Q: What does SevenNet-l3i5 (machine-learned potential) give for Mn2SrNAs (Cmcm, #63)?
A: The bulk modulus is 60 GPa.

Q: What does DFT (PBEsol) give for Al3Co (Cmcm, #63)?
A: The bulk modulus is 128 GPa.

Task: estimate the DFT (PBEsol) result for Ge3Se5O (P1, #1).
Answer: bulk modulus 25 GPa

Task: estimate the PBEsol0 result for ZnCd4MgO6 (Pm, #6).
Answer: bulk modulus 98 GPa

Task: estimate the PBEsol+D3 result for ZnCs2Cl4 (I4/mmm, #139).
Answer: bulk modulus 23 GPa

Task: estimate the optB88-vdW result for Al2Ru3W (P4/mmm, #123).
Answer: bulk modulus 231 GPa

When AlTi (γ, P4/mmm) is measured, the bulk modulus is 110 GPa (298 K).
Task: estimate the PET-OMAD-S (machine-learned potential) result for γ-AlTi (P4/mmm, #123).
Answer: bulk modulus 106 GPa

Task: estimate the PET-OMat-S (machine-learned potential) result for Au4Nb (I4/m, #87).
Answer: bulk modulus 148 GPa

Task: estimate the PET-OMat-S (machine-learned potential) result for Cd3MgBa2Ge4 (C222, #21).
Answer: bulk modulus 41 GPa

Q: What does PET-OMAD-S (machine-learned potential) give for Be2RuH6 (Fm-3m)?
A: The bulk modulus is 111 GPa.

Task: estimate the DFT (LDA) result for Pb5S2Se3 (R-3m).
Answer: bulk modulus 61 GPa

Q: What does rev-vdW-DF2 give for ZnLu (Pm-3m, #221) (on the lattice of ScZn)?
A: The bulk modulus is 110 GPa.

Task: estimate the PET-OMAD-S (machine-learned potential) result for Zn2SnRb2Te4 (C2/m, #12).
Answer: bulk modulus 22 GPa

Q: What does MACE-MPA-0+D3(BJ) (machine-learned potential) give for ZnCdMgS3 (P1, #1)?
A: The bulk modulus is 66 GPa.

Q: What does PET-OMAD-S+D3(BJ) (machine-learned potential) give for ordered AlAs0.75Sb0.25 (Pmm2, #25)?
A: The bulk modulus is 67 GPa.

Task: estimate the DFT (PBEsol) result for YLaO4 (P1, #1).
Answer: bulk modulus 110 GPa